Calculated properties

LuZr4TiGe4 [P4/m]
functional: optB86b-vdW
remark: doubtful: it includes the strain energy of another functional's geometry
enthalpy of formation: -0.78 eV atom⁻¹

PtCo3Ge2 [P-6m2]
functional: r²SCAN
enthalpy of formation: 0.00 eV atom⁻¹

GeSe3 [P2_1/m]
functional: SCAN
remark: doubtful: it includes the strain energy of another functional's geometry
enthalpy of formation: -0.03 eV atom⁻¹

PtAl4Pb [P4/mmm]
functional: PBEsol
enthalpy of formation: -0.28 eV atom⁻¹

Mg3Cu4Al [I4/mmm]
functional: SOGGA
enthalpy of formation: -0.11 eV atom⁻¹

Ru3As [Pm-3n]
functional: PBEsol
enthalpy of formation: 0.55 eV atom⁻¹

Cd2Zn2S3Te [R3m]
functional: PBEsol
enthalpy of formation: -0.55 eV atom⁻¹

ScCu2Al3 [P6/mmm]
functional: r²SCAN
enthalpy of formation: -0.38 eV atom⁻¹